Simulation summary

- tetragonal Sn₃GaPd₄Sr₂ (space group P4̄m2): r2SCAN unscreened Drude plasma frequency ħω_p 4.90 eV, minimum unscreened plasma energy over polarizations 3.86 eV, lowest plasmon frequency 12.07 eV, plasmonic quality factor −ε1/ε2 at 633 nm 1.4, opaque-surface solar absorptance α_sol 30 %, visible light transmittance of a 10 nm film 46 %
- orthorhombic AlNi₂Mg₂ (space group Immm): r2SCAN electronic density of states at the Fermi level N(EF) 0.44 per eV per atom
- triclinic V₄FeO₁₂ (space group P1): r2SCAN+U zz component of the Fe electric-field-gradient tensor in its principal axis system 2.24 ×10²¹ V/m², η of the EFG at Fe 0.77
- AmTaN3 (space group Pnma): r2SCAN Am 6d contribution to N(EF) in states per eV per Am atom 0.067, Am 5f contribution to N(EF) in states per eV per Am atom 1.29, Ta 5d contribution to N(EF) in states per eV per Ta atom 0.14, N 2p contribution to N(EF) in states per eV per N atom 0.27
- L21 GaNbCo₂: r2SCAN (remark: metallic, and in good metals electrons carry most of the heat) electronic thermal conductivity at room temperature from the Wiedemann–Franz law (PBEsol) 18 W/(m K), Pugh ratio (K/G) 2.07, speed of longitudinal sound waves 6.15 km/s, sound velocity vT (shear mode) 3.33 km/s, average sound velocity 3.72 km/s, Debye temperature (ΘD) 471 K, minimum lattice thermal conductivity κ_min 1.3 W/(m K)
- triclinic ScIBr₃ (space group P1̄): r2SCAN+rVV10 first-neighbor distance r(Sc–Br) 2.63 Å, minimum I–I interatomic distance 2.69 Å
- orthorhombic Sn₂YSe₄ (space group Cmcm): r2SCAN+rVV10 real part of the dielectric constant at a wavelength of 633 nm 15, imaginary relative permittivity (2nk) at 633 nm 6.8
- triclinic GaFeO₃ (space group P1): r2SCAN+U 300 K effective density of valence-band states NV 1.8e+20 cm^-3, separation of the two highest valence bands in the VBM spin channel 0.08 eV, energy separation between the spin-up and spin-down valence-band maxima 0.12 eV
- tetragonal Pd₂La₂Sb (space group P4/mbm): r2SCAN minimum Pd–Pd interatomic distance 2.73 Å, first-neighbor distance r(La–Pd) 2.96 Å, first-neighbor distance r(Pd–Sb) 3.05 Å
- orthorhombic AgCaSi₂ (space group Pnma): r2SCAN formation energy from the elements -0.3 eV atom⁻¹
- monoclinic Ag₂Mg₃Y (space group C2/m): r2SCAN formation energy from the elements -0.2 eV atom⁻¹
- trigonal FeNiTe (space group P3̄m1): HSE06 computed energy band gap 0.0 eV